Simulation summary

compound & symmetry & system & method & remark & result \\
\hline
BaSr2AlO4F & I4/mcm & holes & HSE06 + spin-orbit coupling & - & Seebeck coefficient at 900 K (doping 1e+18 per cm³) 785 μV/K; Seebeck coefficient at 900 K (doping 1e+19 per cm³) 587 μV/K; Seebeck coefficient at 900 K (doping 1e+20 per cm³) 389 μV/K; Seebeck coefficient at 900 K (doping 1e+21 per cm³) 192 μV/K \\
N$_3$PZr & C2/c & hole transport & r²SCAN + spin-orbit coupling & - & Seebeck coefficient at 900 K (doping 1e+18 per cm³) 729 μV/K; Seebeck coefficient at 900 K (doping 1e+19 per cm³) 531 μV/K; Seebeck coefficient at 900 K (doping 1e+20 per cm³) 335 μV/K; Seebeck coefficient at 900 K (doping 1e+21 per cm³) 161 μV/K \\
stannite-type ZnCu$_{2}$GeS$_{4}$ & - & mobile holes (h⁺) & r²SCAN + spin-orbit coupling & The undoped crystal's own electrons and holes change the coefficient by 10 μV/K or more up to 10¹⁹ per cm³ at 900 K, and the second set's often at heavier doping and lower temperature too. Those values hang on the gap, and on giving electrons and holes the same relaxation time. r2SCAN usually makes a gap too narrow. HSE06 gives these bands a gap of 1.64 eV & Seebeck coefficient at 900 K (doping 1e+18 per cm³) 141 μV/K; Seebeck coefficient at 900 K (doping 1e+19 per cm³) 525 μV/K; Seebeck coefficient at 900 K (doping 1e+20 per cm³) 348 μV/K; Seebeck coefficient at 900 K (doping 1e+21 per cm³) 177 μV/K \\
alpha-NaFeO2-type KBiSe$_2$ & - & p-type conduction & HSE06 + spin-orbit coupling & - & Seebeck coefficient at 900 K (doping 1e+18 per cm³) 641 μV/K; Seebeck coefficient at 900 K (doping 1e+19 per cm³) 632 μV/K; Seebeck coefficient at 900 K (doping 1e+20 per cm³) 435 μV/K; Seebeck coefficient at 900 K (doping 1e+21 per cm³) 235 μV/K \\
AgPS3 & C2/m & holes & HSE06 + spin-orbit coupling & - & Seebeck coefficient at 900 K (doping 1e+18 per cm³) 786 μV/K; Seebeck coefficient at 900 K (doping 1e+19 per cm³) 588 μV/K; Seebeck coefficient at 900 K (doping 1e+20 per cm³) 390 μV/K; Seebeck coefficient at 900 K (doping 1e+21 per cm³) 192 μV/K \\
Na$_2$MgAlF$_7$ weberite & - & electrons in the conduction band & r²SCAN + spin-orbit coupling & - & Seebeck coefficient at 900 K (doping 1e+18 per cm³) -565 μV/K; Seebeck coefficient at 900 K (doping 1e+19 per cm³) -368 μV/K; Seebeck coefficient at 900 K (doping 1e+20 per cm³) -181 μV/K \\
orthorhombic perovskite KCdF$_3$ & - & electrons in the conduction band & HSE06 + spin-orbit coupling & - & Seebeck coefficient at 900 K (doping 1e+18 per cm³) -545 μV/K; Seebeck coefficient at 900 K (doping 1e+19 per cm³) -348 μV/K; Seebeck coefficient at 900 K (doping 1e+20 per cm³) -164 μV/K \\
AuNSr$_2$ & Cmcm & hole transport & r²SCAN + spin-orbit coupling & The undoped crystal's own electrons and holes change the coefficient by 10 μV/K or more up to 10²⁰ per cm³ at 300 K, up to 10²⁰ at 600 K and up to 10²¹ at 900 K, and the second set's often at heavier doping and lower temperature too. Those values, of which some even have their sign reversed, hang on the gap, and on giving electrons and holes the same relaxation time. r2SCAN can close a real gap. HSE06 gives these bands a gap of 0.05 eV & Seebeck coefficient at 900 K (doping 1e+18 per cm³) -49 μV/K; Seebeck coefficient at 900 K (doping 1e+19 per cm³) -48 μV/K; Seebeck coefficient at 900 K (doping 1e+20 per cm³) -32 μV/K; Seebeck coefficient at 900 K (doping 1e+21 per cm³) 57 μV/K \\
LaCuO2 & P63/mmc & holes & r²SCAN + spin-orbit coupling & - & Seebeck coefficient at 900 K (doping 1e+18 per cm³) 915 μV/K; Seebeck coefficient at 900 K (doping 1e+19 per cm³) 717 μV/K; Seebeck coefficient at 900 K (doping 1e+20 per cm³) 518 μV/K; Seebeck coefficient at 900 K (doping 1e+21 per cm³) 320 μV/K \\
La$_2$Ti$_2$O$_5$S$_2$ & I4/mmm & electrons in the conduction band & r²SCAN + spin-orbit coupling & The undoped crystal's own electrons and holes change the coefficient by 10 μV/K or more up to 10¹⁸ per cm³ at 900 K, and the second set's often at heavier doping and lower temperature too. Those values hang on the gap, and on giving electrons and holes the same relaxation time. r2SCAN usually makes a gap too narrow. HSE06 gives these bands a gap of 1.98 eV & Seebeck coefficient at 900 K (doping 1e+18 per cm³) -648 μV/K; Seebeck coefficient at 900 K (doping 1e+19 per cm³) -475 μV/K; Seebeck coefficient at 900 K (doping 1e+20 per cm³) -278 μV/K; Seebeck coefficient at 900 K (doping 1e+21 per cm³) -95 μV/K \\
β-Na$_2$S$_2$ & - & p-type conduction & HSE06 + spin-orbit coupling & - & Seebeck coefficient at 900 K (doping 1e+18 per cm³) 809 μV/K; Seebeck coefficient at 900 K (doping 1e+19 per cm³) 611 μV/K; Seebeck coefficient at 900 K (doping 1e+20 per cm³) 413 μV/K; Seebeck coefficient at 900 K (doping 1e+21 per cm³) 217 μV/K \\
C$_8$H$_4$N$_4$O$_2$Pb & C222$_1$ & p-type conduction & HSE06 + spin-orbit coupling & The holes are so heavy that they may hop rather than move in bands, which the calculation assumes & Seebeck coefficient at 900 K (doping 1e+18 per cm³) 823 μV/K; Seebeck coefficient at 900 K (doping 1e+19 per cm³) 625 μV/K; Seebeck coefficient at 900 K (doping 1e+20 per cm³) 427 μV/K; Seebeck coefficient at 900 K (doping 1e+21 per cm³) 233 μV/K \\
YAuTe2 & Amm2 & holes & HSE06 + spin-orbit coupling & - & Seebeck coefficient at 900 K (doping 1e+18 per cm³) -3 μV/K; Seebeck coefficient at 900 K (doping 1e+19 per cm³) -3 μV/K; Seebeck coefficient at 900 K (doping 1e+20 per cm³) -3 μV/K; Seebeck coefficient at 900 K (doping 1e+21 per cm³) -5 μV/K \\
Sr2Zn2Sb2O & P63/mmc & holes & HSE06 + spin-orbit coupling & - & Seebeck coefficient at 900 K (doping 1e+18 per cm³) 460 μV/K; Seebeck coefficient at 900 K (doping 1e+19 per cm³) 289 μV/K; Seebeck coefficient at 900 K (doping 1e+20 per cm³) 130 μV/K \\
tantalum tungsten oxide Ta$_{12}$WO$_{33}$ & C2 & p-type conduction & HSE06 + spin-orbit coupling & The holes are so heavy that they may hop rather than move in bands, which the calculation assumes & Seebeck coefficient at 900 K (doping 1e+18 per cm³) 731 μV/K; Seebeck coefficient at 900 K (doping 1e+19 per cm³) 533 μV/K; Seebeck coefficient at 900 K (doping 1e+20 per cm³) 332 μV/K; Seebeck coefficient at 900 K (doping 1e+21 per cm³) 111 μV/K \\
Li$_3$OBr antiperovskite & - & electrons in the conduction band & HSE06 + spin-orbit coupling & - & Seebeck coefficient at 900 K (doping 1e+18 per cm³) -648 μV/K; Seebeck coefficient at 900 K (doping 1e+19 per cm³) -450 μV/K; Seebeck coefficient at 900 K (doping 1e+20 per cm³) -258 μV/K; Seebeck coefficient at 900 K (doping 1e+21 per cm³) -104 μV/K \\
beta-BaP$_2$O$_6$ & - & electrons in the conduction band & r²SCAN + spin-orbit coupling & - & Seebeck coefficient at 900 K (doping 1e+18 per cm³) -546 μV/K; Seebeck coefficient at 900 K (doping 1e+19 per cm³) -349 μV/K; Seebeck coefficient at 900 K (doping 1e+20 per cm³) -164 μV/K \\
cubic LaGaO$_3$ & - & p-type conduction & HSE06 + spin-orbit coupling & - & Seebeck coefficient at 900 K (doping 1e+18 per cm³) 936 μV/K; Seebeck coefficient at 900 K (doping 1e+19 per cm³) 738 μV/K; Seebeck coefficient at 900 K (doping 1e+20 per cm³) 540 μV/K; Seebeck coefficient at 900 K (doping 1e+21 per cm³) 341 μV/K \\
Ba$_2$Pd(AsO$_4$)$_2$ & C2/m & electrons in the conduction band & r²SCAN + spin-orbit coupling & - & Seebeck coefficient at 900 K (doping 1e+18 per cm³) -763 μV/K; Seebeck coefficient at 900 K (doping 1e+19 per cm³) -564 μV/K; Seebeck coefficient at 900 K (doping 1e+20 per cm³) -365 μV/K; Seebeck coefficient at 900 K (doping 1e+21 per cm³) -159 μV/K \\
monoclinic SrAl$_2$O$_4$ & - & electrons in the conduction band & r²SCAN + spin-orbit coupling & - & Seebeck coefficient at 900 K (doping 1e+18 per cm³) -530 μV/K; Seebeck coefficient at 900 K (doping 1e+19 per cm³) -334 μV/K; Seebeck coefficient at 900 K (doping 1e+20 per cm³) -153 μV/K \\
CsCl-type PbS & - & electrons in the conduction band & HSE06 + spin-orbit coupling & - & Seebeck coefficient at 900 K (doping 1e+18 per cm³) 84 μV/K; Seebeck coefficient at 900 K (doping 1e+19 per cm³) 84 μV/K; Seebeck coefficient at 900 K (doping 1e+20 per cm³) 81 μV/K; Seebeck coefficient at 900 K (doping 1e+21 per cm³) 9 μV/K \\
In$_2$GeTe$_4$ & I$\bar{4}$ & electrons in the conduction band & r²SCAN + spin-orbit coupling & The undoped crystal's own electrons and holes change the coefficient by 10 μV/K or more up to 10¹⁸ per cm³ at 600 K and up to 10¹⁹ at 900 K, and the second set's often at heavier doping and lower temperature too. Those values hang on the gap, and on giving electrons and holes the same relaxation time. r2SCAN usually makes a gap too narrow. HSE06 gives these bands a gap of 0.99 eV & Seebeck coefficient at 900 K (doping 1e+18 per cm³) -145 μV/K; Seebeck coefficient at 900 K (doping 1e+19 per cm³) -412 μV/K; Seebeck coefficient at 900 K (doping 1e+20 per cm³) -334 μV/K; Seebeck coefficient at 900 K (doping 1e+21 per cm³) -156 μV/K \\
yttrium bismuth indium oxide YBi$_2$InO$_6$ & P2$_1$/c & electrons in the conduction band & HSE06 + spin-orbit coupling & - & Seebeck coefficient at 900 K (doping 1e+18 per cm³) -741 μV/K; Seebeck coefficient at 900 K (doping 1e+19 per cm³) -543 μV/K; Seebeck coefficient at 900 K (doping 1e+20 per cm³) -345 μV/K; Seebeck coefficient at 900 K (doping 1e+21 per cm³) -156 μV/K \\
orthorhombic ZnGeN$_2$ & Pna2$_1$ & p-type conduction & r²SCAN + spin-orbit coupling & - & Seebeck coefficient at 900 K (doping 1e+18 per cm³) 770 μV/K; Seebeck coefficient at 900 K (doping 1e+19 per cm³) 571 μV/K; Seebeck coefficient at 900 K (doping 1e+20 per cm³) 375 μV/K; Seebeck coefficient at 900 K (doping 1e+21 per cm³) 191 μV/K \\
C$_4$H$_{14}$Li$_2$O$_{12}$P$_4$ & C2/c & p-type conduction & r²SCAN + spin-orbit coupling & - & Seebeck coefficient at 900 K (doping 1e+18 per cm³) 814 μV/K; Seebeck coefficient at 900 K (doping 1e+19 per cm³) 616 μV/K; Seebeck coefficient at 900 K (doping 1e+20 per cm³) 417 μV/K; Seebeck coefficient at 900 K (doping 1e+21 per cm³) 220 μV/K \\
PrBi$_2$O$_4$Br & P4/mmm & electrons in the conduction band & HSE06 & - & Seebeck coefficient at 900 K (doping 1e+18 per cm³) -484 μV/K; Seebeck coefficient at 900 K (doping 1e+19 per cm³) -289 μV/K; Seebeck coefficient at 900 K (doping 1e+20 per cm³) -120 μV/K \\
Ca3AsBr3 & Pm-3m & n-type carriers & HSE06 + spin-orbit coupling & - & Seebeck coefficient at 900 K (doping 1e+18 per cm³) -660 μV/K; Seebeck coefficient at 900 K (doping 1e+19 per cm³) -463 μV/K; Seebeck coefficient at 900 K (doping 1e+20 per cm³) -269 μV/K; Seebeck coefficient at 900 K (doping 1e+21 per cm³) -105 μV/K \\
MgSi$_2$B$_{12}$ & Pnma & p-type conduction & HSE06 + spin-orbit coupling & - & Seebeck coefficient at 900 K (doping 1e+18 per cm³) 732 μV/K; Seebeck coefficient at 900 K (doping 1e+19 per cm³) 534 μV/K; Seebeck coefficient at 900 K (doping 1e+20 per cm³) 336 μV/K; Seebeck coefficient at 900 K (doping 1e+21 per cm³) 142 μV/K \\
Dy$_2$O$_2$Te & I4/mmm & p-type conduction & r²SCAN + spin-orbit coupling & - & Seebeck coefficient at 900 K (doping 1e+18 per cm³) 736 μV/K; Seebeck coefficient at 900 K (doping 1e+19 per cm³) 541 μV/K; Seebeck coefficient at 900 K (doping 1e+20 per cm³) 343 μV/K; Seebeck coefficient at 900 K (doping 1e+21 per cm³) 152 μV/K \\
BaY$_2$Si$_2$O$_7$F$_2$ & P$\bar{1}$ & p-type conduction & HSE06 + spin-orbit coupling & The holes are so heavy that they may hop rather than move in bands, which the calculation assumes & Seebeck coefficient at 900 K (doping 1e+18 per cm³) 755 μV/K; Seebeck coefficient at 900 K (doping 1e+19 per cm³) 557 μV/K; Seebeck coefficient at 900 K (doping 1e+20 per cm³) 358 μV/K; Seebeck coefficient at 900 K (doping 1e+21 per cm³) 154 μV/K \\
AuNb(PO$_4$)$_2$ & C2/m & electrons in the conduction band & r²SCAN + spin-orbit coupling & - & Seebeck coefficient at 900 K (doping 1e+18 per cm³) -754 μV/K; Seebeck coefficient at 900 K (doping 1e+19 per cm³) -565 μV/K; Seebeck coefficient at 900 K (doping 1e+20 per cm³) -369 μV/K; Seebeck coefficient at 900 K (doping 1e+21 per cm³) -193 μV/K \\
AsSe$_2$ & C2/m & p-type conduction & r²SCAN + spin-orbit coupling & The undoped crystal's own electrons and holes change the coefficient by 10 μV/K or more up to 10¹⁹ per cm³ at 900 K, and the second set's often at heavier doping and lower temperature too. Those values hang on the gap, and on giving electrons and holes the same relaxation time. r2SCAN usually makes a gap too narrow. HSE06 gives these bands a gap of 1.06 eV & Seebeck coefficient at 900 K (doping 1e+18 per cm³) 182 μV/K; Seebeck coefficient at 900 K (doping 1e+19 per cm³) 400 μV/K; Seebeck coefficient at 900 K (doping 1e+20 per cm³) 233 μV/K; Seebeck coefficient at 900 K (doping 1e+21 per cm³) 102 μV/K \\